Simulation summary

When neutral antisite Ga on the In sublattice (GaIn) (site 1 of 3) in Al4 Ga1 In7 N12 (P3m1) (24 atoms per supercell, pure elements as reference) is calculated with GGA-PBEsol, the defect formation energy is -1.15 eV.
When substitutional In on the Cd site (InCd) in Au1 Cd1 Li2 (Fm-3m) (1 out of 8) is calculated with AM05, the density of states within about 0.4 eV of the Fermi level is 0.288 states/eV per atom.
We ran GGA-PBEsol on Hg1 S1 Se1 Zn1 (P3m1) and found that its calculated band gap is 0.00 eV.
When the C1 N2 Ti3 (10-10) surface (P-3m1) (slab thickness = 7.9 Å) is calculated with GGA-PBE, the mean distance to the nearest neighbour is 1.986 Å, the distance between the film's outermost nuclei is 6.605 Å and the shortest distance between two atoms is 1.895 Å.